Q: What does r2SCAN give for NaHoTi2O6 [Pmn2_1, No. 31]?
A: The ΔH_f is -3.35 eV/atom.

Q: What does r2SCAN+rVV10 give for HoNb4Se8 [P63/mmc]?
A: The ΔH_f is -1.28 eV/atom.

Q: What does r2SCAN give for Pd6Zn2B [Fm-3m]?
A: The ΔH_f is -0.41 eV/atom.

Task: estimate the r2SCAN result for KRuO3 [Pm-3m, No. 221].
Answer: ΔH_f -1.36 eV/atom

Q: What does r2SCAN give for Ni2CuZn [P4/mmm, No. 123]?
A: The ΔH_f is -0.10 eV/atom.

Q: What does r2SCAN+rVV10 give for Li12Cu10Te11 [P1]?
A: The ΔH_f is -0.64 eV/atom.

Task: estimate the r2SCAN result for Ca2Ta2O7 [P2_1, No. 4].
Answer: ΔH_f -3.33 eV/atom

Task: estimate the HSE06 result for RbTaTeO6 [Imma, No. 74].
Answer: ΔH_f -2.00 eV/atom

Q: What does r2SCAN give for Ba2Ag5Ga3 [P-4m2, No. 115]?
A: The ΔH_f is -0.29 eV/atom.

Q: What does PBEsol give for Sr2Bi2O7 [Imma, No. 74]?
A: The ΔH_f is -1.77 eV/atom.

Q: What does r2SCAN give for Nb8W7Si3B6 [I4/mcm, No. 140]?
A: The ΔH_f is -0.59 eV/atom.

Task: estimate the r2SCAN result for Ba2NiPtO6 [P2_1/m, No. 11].
Answer: ΔH_f -1.84 eV/atom

Task: estimate the r2SCAN+rVV10 result for ordered Cs1.5K0.5AuBr [P4/mmm, No. 123].
Answer: ΔH_f -1.17 eV/atom

Task: estimate the r2SCAN result for HfFeAl [P-62m, No. 189].
Answer: ΔH_f -0.28 eV/atom

Task: estimate the r2SCAN result for Mg4Ir6AuAs6 [Im-3m].
Answer: ΔH_f -0.41 eV/atom

Q: What does r2SCAN+U give for Ca16LaCu31O64 [P-1, No. 2]?
A: The ΔH_f is -1.52 eV/atom.

Task: estimate the r2SCAN+rVV10 result for rhombohedral Sb2Te3.
Answer: ΔH_f -0.13 eV/atom
Measurements on Sb2Te3 (R-3m) find a formation enthalpy of -56.5 kJ/mol (rhombohedral, 298 K).

Task: estimate the r2SCAN+rVV10 result for Ag [P-3m1, No. 164].
Answer: ΔH_f 0.09 eV/atom

Task: estimate the r2SCAN result for CrV2MoN5 [P6_3mc, No. 186].
Answer: ΔH_f -0.82 eV/atom

Task: estimate the r2SCAN result for Sr4CaSi2Sb [I4/mcm, No. 140].
Answer: ΔH_f -0.77 eV/atom

Task: estimate the r2SCAN result for Lu8Al4C9 [P2/m].
Answer: ΔH_f -0.49 eV/atom

Task: estimate the r2SCAN result for Zr6PtCd [F4132].
Answer: ΔH_f -0.35 eV/atom

Task: estimate the HSE06 result for MgZn4O5 [Cmc21].
Answer: ΔH_f -1.78 eV/atom

Q: What does HSEsol give for KNa2As [Pmmn, No. 59]?
A: The ΔH_f is -0.43 eV/atom.

Task: estimate the r2SCAN result for Ta2N [P-3m1, No. 164] (no spin).
Answer: ΔH_f -0.91 eV/atom
When Ta2N (hexagonal L'3, P63/mmc) is measured, the formation enthalpy is -64.7 kcal/mol (298 K).

Task: estimate the r2SCAN+rVV10 result for KInS2 [P2_12_12_1, No. 19].
Answer: ΔH_f -1.14 eV/atom

Task: estimate the optB86b-vdW result for Sr3As2S6 [P2_1/c, No. 14].
Answer: ΔH_f -1.33 eV/atom

Q: What does r2SCAN give for Ni3Rh2Pt4Ag2 [R-3m, No. 166]?
A: The ΔH_f is -0.04 eV/atom.

Q: What does r2SCAN+U give for Bi2Mg8O11 [P21]?
A: The ΔH_f is -2.61 eV/atom.

Q: What does LDA give for Ni9Sn4Te8 [P63/mmc]?
A: The ΔH_f is -0.32 eV/atom.

Task: estimate the PBEsol result for Ca2Zr3Ge4 [P2_1/c, No. 14].
Answer: ΔH_f -0.78 eV/atom

Q: What does HSE06 give for SrCeGd11Cu3O24 [P1]?
A: The ΔH_f is -2.89 eV/atom.